| crystal | space group | case | method | remark | result |
|---|---|---|---|---|---|
| BaPdAg2 | R-3m | (11-20) surface, 4.6 Å film | r²SCAN | - | DOS near EF (about ±0.2 eV) 0.429 states/eV per atom |
| WSSe | - | sheet | HSE06 | - | CBM depth below vacuum 3.7 eV |
| AuSn3 | C2, no. 5 | neutral Au vacancy (VAu) (site 3 of 3), 32-atom cell, Sn-rich | r²SCAN | doubtful: it includes the strain energy of another functional's geometry | energy of formation 0.8 eV |
| Sr2Mg2ZnCu3Si4 | Cm, no. 8 | - | r²SCAN | - | DOS near EF (about ±0.4 eV) 0.365 states/eV per atom; formation energy referenced to the P-3m1 phases of SrMgZn2Si2 and SrMgCu2Si2 5.619 meV per atom |
| Y2ZnAl (110) surface | Fm-3m, no. 225 | 7.5 Å film | HISS | doubtful | DOS near EF (about ±0.2 eV) 0.517 states/eV per atom |
| RbSbTe2 (11-20) surface | R3m, no. 160 | 8.9 Å film | HSE06 | doubtful: it includes the strain energy of another functional's geometry | surface formation energy 0.1 J/m² |
| La3IrSn3Ge2 (10-10) surface | P-62m, no. 189 | 6.6 Å film | BLYP | - | E_vac − EF 1.9 eV |
| Mg3Y3AuCu2 | P-62m | - | HSE06 | doubtful: it includes the strain energy of another functional's geometry | E_form -0.4 eV/atom |
| BaSrSnGeN4 | I-4 | - | MACE-MPA-0 (machine-learned potential) | - | elastic stiffness c11 193.2 GPa; elastic stiffness c12 74.04 GPa; elastic stiffness c13 85.21 GPa; elastic stiffness c33 98.14 GPa; elastic stiffness c44 47.89 GPa; highest zone-center phonon frequency of the computed cell 677.8 cm-1 |
| PdNi3Ga3Al | R3, no. 146 | neutral Pd antisite on the Al site (PdAl), 32-atom cell | BEEF-vdW | - | DOS near EF (about ±0.4 eV) 0.450 states/eV per atom |
| Li2CrCl4 | C2/c, no. 15 | - | PBEsol+DMFT | not the ground state | largest local d moment surviving at long times in the paramagnet 3.956 μB; highest instantaneous on-site magnetic moment of the d electrons 4.006 μB |
| Ba2CaFeO6 (110) surface | Fm-3m, no. 225 | 8.7 Å film | PBEsol | - | E_vac − EF 5.1 eV |
| TiIrAu | - | (100) film, about 13 Å thick (on the ordered crystal's own axes), with Pt for the outermost Au | HSE06 | - | calculated band gap Eg 0.0 eV |
| La2YScO6 | Pm | - | HSE06 | - | calculated maximum gap around the Fermi energy 5.263 eV; calculated gap between the highest occupied and lowest unoccupied levels 5.263 eV |
| Cd4Hg3Te7 | C2 | V substituting for Cd (site 3 of 4), 1 in 8 | HSE06 | - | calculated maximum gap around the Fermi energy 0.330 eV; calculated gap between the highest occupied and lowest unoccupied levels 0.330 eV; total spin moment per cell 3 μB; largest single-site spin moment (m_max) 2.688 μB |
| NpI3 | Cmcm, no. 63 | sheet, 2 layers | rVV10+SOC | - | IP 4.9 eV |
| Cs2TeCl4I2 (101) surface | I4/mmm, no. 139 | 18.8 Å film | HISS+SOC | - | calculated minimum vertical band gap 2.660 eV |
| layered antiperovskite Na4OI2 | - | Se at the I position (SeI), 1 in 10 | AM05 | - | calculated maximum gap around the Fermi energy 2.634 eV; calculated gap between the highest occupied and lowest unoccupied levels 0.000 eV |
| LaCr2P2 (101) surface | I4/mmm, no. 139 | 10.7 Å film | rev-vdW-DF2 | doubtful | DOS near EF (about ±0.2 eV) 0.778 states/eV per atom; spin polarization ratio near the Fermi energy 6.80 %; largest single-site spin moment (m_max) 2.634 μB |
| CaLa2Ru | C2/m, no. 12 | - | PBEsol | - | compression modulus 30 GPa |
| Hf4SSeTe6 | Pm, no. 6 | neutral Hf interstitial (Hf_i), 24-atom cell | rVV10 | - | DOS near EF (about ±0.4 eV) 0.538 states/eV per atom |
| SrIr2As2 | I4/mmm | (100) surface, 8.1 Å film | PBEsol | - | surface formation energy 1.0 J/m² |
| PdNiGa | P4/nmm, no. 129 | Fe at the Pd position (FePd), 1 in 8 | r²SCAN | - | lattice parameter along the a axis 3.542 Å; c-axis length 6.381 Å; average nearest-neighbor distance at the 13-coordinate dopant site 2.821 Å; change in average atomic volume -0.137 % |
| inverse Heusler Fe2CoGe | - | Mg at the Co position (MgCo), 1 in 8 | PBEsol | - | DOS near EF (about ±0.4 eV) 0.638 states/eV per atom; spin polarization ratio near the Fermi energy -3.57 %; total spin moment per cell 38.95 μB; largest single-site spin moment (m_max) 2.665 μB |